{"formula": "InGa", "sg": "P4/mmm", "xc": "LDA", "cell volume per atom [Å³/atom]": 20.8}
{"formula": "Mg3Cd2O5", "sg": "C2/m", "xc": "r²SCAN+D3(BJ)-ATM", "cell volume per atom [Å³/atom]": 10.8}
{"formula": "tetragonal Ta2W2Mo", "sg": "I4mm", "xc": "LDA", "cell volume per atom [Å³/atom]": 16.0}
{"formula": "CuNiO2", "sg": "C2/m", "case": "+0.5% biaxial strain in the (001) plane", "xc": "N12", "cell volume per atom [Å³/atom]": 9.3}